{"formula": "RuPS", "sg": "P21/c, #14", "case": "positive charge carriers (holes)", "xc": "HSE06 with spin–orbit coupling", "Seebeck coefficient α for a doping density of 1e+18/cm³ at 300 K [uV/K]": 529, "Seebeck coefficient α for a doping density of 1e+19/cm³ at 300 K [uV/K]": 333, "Seebeck coefficient α for a doping density of 1e+20/cm³ at 300 K [uV/K]": 154, "Seebeck coefficient α for a doping density of 1e+21/cm³ at 300 K [uV/K]": 72}
{"formula": "wurtzite ZnTe", "case": "positive charge carriers (holes)", "xc": "HSE06 with spin–orbit coupling", "Seebeck coefficient α for a doping density of 1e+18/cm³ at 300 K [uV/K]": 393, "Seebeck coefficient α for a doping density of 1e+19/cm³ at 300 K [uV/K]": 215, "Seebeck coefficient α for a doping density of 1e+20/cm³ at 300 K [uV/K]": 100, "Seebeck coefficient α for a doping density of 1e+21/cm³ at 300 K [uV/K]": 25}
{"formula": "scheelite ThGeO4", "case": "electron carriers", "xc": "HSE06 with spin–orbit coupling", "Seebeck coefficient α for a doping density of 1e+18/cm³ at 300 K [uV/K]": -405, "Seebeck coefficient α for a doping density of 1e+19/cm³ at 300 K [uV/K]": -214, "Seebeck coefficient α for a doping density of 1e+20/cm³ at 300 K [uV/K]": -72, "Seebeck coefficient α for a doping density of 1e+21/cm³ at 300 K [uV/K]": -70}
{"formula": "ZrHfO4", "sg": "P4/nbm, #125", "case": "positive charge carriers (holes)", "xc": "HSE06 with spin–orbit coupling", "Seebeck coefficient α for a doping density of 1e+18/cm³ at 300 K [uV/K]": 805, "Seebeck coefficient α for a doping density of 1e+19/cm³ at 300 K [uV/K]": 607, "Seebeck coefficient α for a doping density of 1e+20/cm³ at 300 K [uV/K]": 410, "Seebeck coefficient α for a doping density of 1e+21/cm³ at 300 K [uV/K]": 222}
{"formula": "HfZnN2", "sg": "I41/amd, #141", "case": "positive charge carriers (holes)", "xc": "HSE06 with spin–orbit coupling", "Seebeck coefficient α for a doping density of 1e+18/cm³ at 300 K [uV/K]": 555, "Seebeck coefficient α for a doping density of 1e+19/cm³ at 300 K [uV/K]": 358, "Seebeck coefficient α for a doping density of 1e+20/cm³ at 300 K [uV/K]": 174, "Seebeck coefficient α for a doping density of 1e+21/cm³ at 300 K [uV/K]": 49}
{"formula": "BaPdS2", "sg": "Cmcm", "case": "holes", "xc": "HSE06 with spin–orbit coupling", "Seebeck coefficient α for a doping density of 1e+18/cm³ at 300 K [uV/K]": 649, "Seebeck coefficient α for a doping density of 1e+19/cm³ at 300 K [uV/K]": 450, "Seebeck coefficient α for a doping density of 1e+20/cm³ at 300 K [uV/K]": 255, "Seebeck coefficient α for a doping density of 1e+21/cm³ at 300 K [uV/K]": 81}
{"formula": "ZnPtTeO6", "sg": "P-31c", "case": "holes", "xc": "r²SCAN with spin–orbit coupling", "Seebeck coefficient α for a doping density of 1e+18/cm³ at 300 K [uV/K]": 787, "Seebeck coefficient α for a doping density of 1e+19/cm³ at 300 K [uV/K]": 589, "Seebeck coefficient α for a doping density of 1e+20/cm³ at 300 K [uV/K]": 390, "Seebeck coefficient α for a doping density of 1e+21/cm³ at 300 K [uV/K]": 191}
{"formula": "Sn5Bi2S8", "sg": "P-3m1, #164", "case": "positive charge carriers (holes)", "xc": "HSE06 with spin–orbit coupling", "Seebeck coefficient α for a doping density of 1e+18/cm³ at 300 K [uV/K]": 73, "Seebeck coefficient α for a doping density of 1e+19/cm³ at 300 K [uV/K]": 79, "Seebeck coefficient α for a doping density of 1e+20/cm³ at 300 K [uV/K]": 72, "Seebeck coefficient α for a doping density of 1e+21/cm³ at 300 K [uV/K]": 12}
{"formula": "Sc2Te3", "sg": "P21/m", "case": "electrons", "xc": "HSE06 with spin–orbit coupling", "Seebeck coefficient α for a doping density of 1e+18/cm³ at 300 K [uV/K]": -562, "Seebeck coefficient α for a doping density of 1e+19/cm³ at 300 K [uV/K]": -366, "Seebeck coefficient α for a doping density of 1e+20/cm³ at 300 K [uV/K]": -190, "Seebeck coefficient α for a doping density of 1e+21/cm³ at 300 K [uV/K]": -54}
{"formula": "TlBF4", "sg": "Pnma, #62", "case": "electron carriers", "xc": "r²SCAN with spin–orbit coupling", "Seebeck coefficient α for a doping density of 1e+18/cm³ at 300 K [uV/K]": -549, "Seebeck coefficient α for a doping density of 1e+19/cm³ at 300 K [uV/K]": -352, "Seebeck coefficient α for a doping density of 1e+20/cm³ at 300 K [uV/K]": -168, "Seebeck coefficient α for a doping density of 1e+21/cm³ at 300 K [uV/K]": -58}
{"formula": "ScBr3", "sg": "R-3, #148", "case": "positive charge carriers (holes)", "xc": "r²SCAN with spin–orbit coupling", "Seebeck coefficient α for a doping density of 1e+18/cm³ at 300 K [uV/K]": 580, "Seebeck coefficient α for a doping density of 1e+19/cm³ at 300 K [uV/K]": 383, "Seebeck coefficient α for a doping density of 1e+20/cm³ at 300 K [uV/K]": 202, "Seebeck coefficient α for a doping density of 1e+21/cm³ at 300 K [uV/K]": 72}
{"formula": "Ca2SrTe3", "sg": "P-3m1, #164", "case": "electron carriers", "xc": "HSE06 with spin–orbit coupling", "Seebeck coefficient α for a doping density of 1e+18/cm³ at 300 K [uV/K]": -477, "Seebeck coefficient α for a doping density of 1e+19/cm³ at 300 K [uV/K]": -282, "Seebeck coefficient α for a doping density of 1e+20/cm³ at 300 K [uV/K]": -111, "Seebeck coefficient α for a doping density of 1e+21/cm³ at 300 K [uV/K]": -29}